DFT results

NbMo3S7Se in Cm, neutral Mo vacancy (next to 5 S and 1 Se), 24-atom cell, from the pure elements; rVV10 (remark: doubtful: the cell, or its vacuum, may be too small for this result); formation energy 5.3 eV
W2Mo2STe7 in P1, neutral H interstitial, 24-atom cell, from the pure elements; r²SCAN+rVV10; formation energy 0.6 eV
HfNi4Al3 in #166, neutral v_Ni defect (next to 5 Al, 3 Hf and 6 Ni), 32-atom simulation cell, with respect to the elemental phases; DFT-HSE06 (remark: doubtful: it includes the strain energy of another functional's geometry); formation energy 1.0 eV
Nb2WMoSe8 in P3m1, neutral Se vacancy (site 7 of 8), 36-atom cell, from the pure elements; r²SCAN+rVV10; formation energy 2.6 eV
Sc2Ru3Co in R-3m, neutral Sc-on-Ru antisite, 24-atom cell, from the pure elements; DFT-r2SCAN; formation energy 0.4 eV
Ta2WTiC4 in Cmmm, neutral Ta-on-W antisite, 32-atom cell, from the pure elements; DFT-HSE06 (remark: doubtful: it includes the strain energy of another functional's geometry); formation energy -1.9 eV
ordered AlTeCl0.5Br0.5 in #8, neutral v_Cl defect, 36-atom simulation cell, with respect to the elemental phases; GAM (remark: doubtful: it includes the strain energy of another functional's geometry); formation energy 3.1 eV
C15 ZrMo2, neutral Zr_Mo defect, supercell size: 24 atoms, chemical potential limit: Zr-rich; WC (remark: doubtful: it includes the strain energy of another functional's geometry); formation energy 0.3 eV
CsVS2O8 in #147, neutral Cs_i defect, 36-atom simulation cell, with respect to the elemental phases; DFT-HSE06 (remark: doubtful: it includes the strain energy of another functional's geometry); formation energy 0.4 eV
Cd3Zn3S5Se in P1, neutral Se interstitial, 24-atom cell, from the pure elements; DFT (LDA) (remark: doubtful: it includes the strain energy of another functional's geometry); formation energy 1.2 eV
YTiPt6 in #123, neutral v_Pt defect (next to 8 Pt and 4 Ti), 32-atom simulation cell, with respect to the elemental phases; DFT-r2SCAN; formation energy 2.1 eV
Hf5Cu3 in #123, neutral v_Cu defect (13-fold site), supercell size: 32 atoms, chemical potential limit: Hf-rich; DFT-PBEsol; formation energy 1.0 eV
TiWP2 in #164, neutral Ti_W defect, 36-atom simulation cell, with respect to the elemental phases; BEEF-vdW; formation energy -1.4 eV
TaNb5AsP5 in #1, neutral As_Ta defect, 48-atom simulation cell, with respect to the elemental phases; MACE-MPA-0 (machine-learned potential); formation energy 3.3 eV
Mo2Rh3Co3 in #187, neutral Co_Mo defect (site 2 of 2), 24-atom simulation cell, with respect to the elemental phases; DFT-PBEsol; formation energy 0.9 eV
Hf6NbC4N3 in #8, neutral v_C defect (site 3 of 4), 42-atom simulation cell, with respect to the elemental phases; DFT-HSE06 (remark: doubtful: it includes the strain energy of another functional's geometry); formation energy 1.4 eV
YGe2TaO8 in #119, neutral v_Ge defect (site 1 of 2), 36-atom simulation cell, with respect to the elemental phases; DFT-HSE06 (remark: doubtful: it includes the strain energy of another functional's geometry); formation energy 10.7 eV
Mn3Fe3PtNi in #99, neutral Fe_Ni defect, 32-atom simulation cell, with respect to the elemental phases; DFT-r2SCAN (remark: doubtful: the cell may not be fully relaxed); formation energy 0.7 eV
SrPtSb in #187, neutral v_Sb defect, 24-atom simulation cell, with respect to the elemental phases; DFT-HSE06 (remark: doubtful: it includes the strain energy of another functional's geometry); formation energy 3.0 eV
ordered InP0.25As0.75 in #166, neutral v_As defect (site 2 of 2), 32-atom simulation cell, with respect to the elemental phases; PET-OMat-S (machine-learned potential); formation energy 0.0 eV
La2CoPdC in #123, neutral v_La defect, 30-atom simulation cell, with respect to the elemental phases; DFT-PBEsol; formation energy 3.0 eV
Zr4SnSe10, neutral v_Se defect (site 4 of 5) in a sheet, 30-atom simulation cell, with respect to the elemental phases; DFT-PBEsol; formation energy 1.0 eV
SbTe5 in #10, neutral Te_Sb defect, supercell size: 48 atoms, chemical potential limit: Sb-rich; MS0 (remark: doubtful: it includes the strain energy of another functional's geometry); formation energy 0.2 eV
CaCuAl in #139, neutral Al_i defect, 30-atom simulation cell, with respect to the elemental phases; PET-OMat-S (machine-learned potential); formation energy 0.6 eV
Pt3Ag2 in R-3m, neutral Pt vacancy (next to 6 Ag and 6 Pt), 35-atom cell, Pt-rich; PET-OMat-S (machine-learned potential); formation energy 1.6 eV
PbBi2SnO6 in #148, neutral Sn_Pb defect, 40-atom simulation cell, with respect to the elemental phases; SevenNet-0 (machine-learned potential); formation energy 0.2 eV
ordered Sn1.5Ge0.5SiN4 in #160, neutral v_N defect (next to 1 Ge), 28-atom simulation cell, with respect to the elemental phases; DFT-PBEsol; formation energy 1.7 eV
TlCuZrSe3 in Cmcm, neutral Zr interstitial, 36-atom cell, from the pure elements; DFT-PBEsol; formation energy 0.8 eV
PbSnS2 in #12, neutral v_S defect (site 3 of 4), 48-atom simulation cell, with respect to the elemental phases; DFT-r2SCAN (remark: doubtful: the cells may differ in a second way, such as a distortion that only some of them made, so their differences needn't come from the stated change); formation energy 1.7 eV
Mg3PtPd2Zn3 in #189, neutral O_i defect, 27-atom simulation cell, with respect to the elemental phases; rMS-RPBEl (remark: doubtful: it includes the strain energy of another functional's geometry); formation energy -1.6 eV
indium(I) selenide (In2Se) in #194, neutral v_Se defect, supercell size: 24 atoms, chemical potential limit: In-rich; DFT-HSE06 (remark: doubtful: it includes the strain energy of another functional's geometry); formation energy 1.1 eV
Cd5S3Se2 in C2, neutral Cd vacancy (site 1 of 3), 30-atom cell, from the pure elements; DFT-r2SCAN; formation energy 3.8 eV